First-principles data

Formula	Space group	System	Method	Remark	Result	experiment
Al1 Ge3 Tc2	#38	-	r2SCAN	-	net magnetization 0.0 Bohr magnetons per atom	-
Ag1 Cu3 Mo2 Te8	#5	-	HSE06	-	calculated smallest valence-to-conduction band separation at the same k-point 1.07 eV; bandgap calculated with spin–orbit coupling (SOC) 0.77 eV	-
Ba2 F2 Nb7 O8	#139	-	r2SCAN	-	net magnetization 0.0 Bohr magnetons per atom	-
(11-21)-oriented Pb1 Pd2 Sm1 surface	#194	-	r2SCAN	-	work function φ 3.8 eV	-
RbHf7Zr2N10	R-3m	-	r2SCAN	-	crystallographic density Dx 10.99 g/cm³; atomisation energy per atom 7.03 eV/atom; density of states at the Fermi energy 0.133 per eV per atom	-
(110)-oriented rutile GeO2 surface	#136	-	r2SCAN	-	specific surface energy 1.1 J/m²	-
Ge1 Mg63 N48 Zn8	#8	-	r2SCAN	-	average volume per atom 12 Å^3/atom	-
H1 Li11 N4	#186	-	r2SCAN	-	calculated smallest valence-to-conduction band separation at the same k-point 2.58 eV	-
Hf2 O6 Ti1	#15	-	r²SCAN+U	-	crystallographic density Dx 8.49 g/cm³; decomposition energy (negative if stable) 51 meV/atom	-
Fe1 O14 P4 Ru1 Zn2	#2	-	HSE06	-	calculated smallest valence-to-conduction band separation at the same k-point 2.82 eV	-
NH4Mo3S6·NH3	#6	-	r²SCAN+rVV10	-	calculated energy band gap 0.0 eV	-
LiAg4F5	I4	no spin	r2SCAN	-	ΔHf -1.5 eV/atom	-
Nb2Mn2FeSi	Cmcm	-	r2SCAN	-	average volume per atom 14 Å^3/atom	-
(113)-oriented Ga1 Mn2 Ni4 Sn1 surface	#123	-	r2SCAN	-	specific surface energy 1.6 J/m²	-
Er4 Ir3 Pt9	#221	-	r2SCAN	4f moments left out	net magnetization 0.0 Bohr magnetons per atom	-
Hf1 O4 Ti1	#13	-	derived from the study of a defect (r²SCAN, against HSE06's band edges), and from the study of self-trapping (r²SCAN, with the carrier's self-interaction removed)	-	energy cost of replacing a hole with a proton -1.83 eV	-
C4 Sn2 Ta5	#164	-	r2SCAN	-	shear modulus 46 GPa; E-modulus 118 GPa	-
Gd1 N3 Zr2	#164	-	r2SCAN	-	ΔHf -1.9 eV/atom	-
(201)-oriented Ga2 S5 Zn2 surface	#5	-	r2SCAN	-	specific surface energy 0.6 J/m²	-
B1 La2 Pd6	#166	-	r2SCAN	-	crystallographic density Dx 9.79 g/cm³; decomposition energy (negative if stable) 10 meV/atom; atomisation energy per atom 5.06 eV/atom; density of states at the Fermi energy 0.24 per eV per atom	-
N8 Nb3 Zr5	#229	neutral vacant nitrogen site	PBEsol	-	change in net spin moment caused by a single vacancy 0.00 μ_B	-
SmNi4Sn2	I4/mcm	interstitial C	r2SCAN	4f moments left out	C–host binding energy for a single guest atom -1.65 eV; V(host + one C atom) − V(host) 8.0 Å3; net cell magnetic moment change ΔM for one added C atom 0.00 μ_B	-
TiRuTe	F-43m	-	r²SCAN+rVV10	-	average volume per atom 19 Å^3/atom	-
S3 Sc2	#2	-	r2SCAN	-	crystallographic density Dx 2.89 g/cm³; decomposition energy (negative if stable) 30 meV/atom; atomisation energy per atom 5.55 eV/atom	S3 Sc2 (Fddd): cohesive energy = 5.71 eV per atom (heats of formation); S3 Sc2 (orthorhombic, Fddd): density = 2.91 g/cm³ (298 K)